First-principles data

ZrMn2Ge2, thin (100)-oriented layer, about 8 Å thick (on the ordered crystal's own axes) by HSE06 → net magnetization 1.34 Bohr magnetons per atom
(010) GaCrAg2F8 surface in No. 65, 3.8 Å film by PBEsol → net magnetization 0.25 Bohr magnetons per atom
(110) Cu3CoSc4 surface in No. 123, 11.2 Å film by HSE06 → net magnetization 0.06 Bohr magnetons per atom
RbGeVCl6 in No. 149 by PBEsol → net magnetization 0.22 Bohr magnetons per atom